formula  system  method  remark  (0/-1) charge transition level above the VBM of orthorhombic Hf<sub>0.5</sub>Zr<sub>0.5</sub>O<sub>2</sub> [eV]
O vacancy with 2 Al in place of Hf and Zr beside it near the interface of orthorhombic Hf0.5Zr0.5O2(100) on amorphous SiO2  0.3 Å into the orthorhombic Hf0.5Zr0.5O2 from interface 1  TASK  one site in one model; one charge is only metastable; the same calculation in HSE06 missed its lab check  5.24